Calculated properties

Formula, System, Theory, Remark, "Most-stable-site segregation energy, bulk Al3Sc same-site reference, negative when bound [eV]"
interstitial N at the Σ5 (310)[001] symmetric tilt grain boundary in L12 Al3Sc, 0.95 solute atoms per nm², r²SCAN, not checked against measurements, -1.18